Calculated properties

[r2SCAN on r2SCAN+rVV10 geometries] (101)-oriented α-cristobalite SiO2 with a single-silanol surface concentration of 4.9 × 10¹⁴ cm⁻², Si atom (in F2Si; bonded to 2 F, and to O and Si of the surface) of reacted SiF2 (turned into F2HOSi (with OH from the slab, on Si)), surface coverage 0.61 nm⁻² (remark: other products may be lower): Q_Bader of Si (ground state) = 2.29 e, Bader charge of Si with the core hole (hole charge included) = 2.20 e, Bader electrons gained by the adsorbate upon core-hole creation (overestimates the charge transfer) = 0.83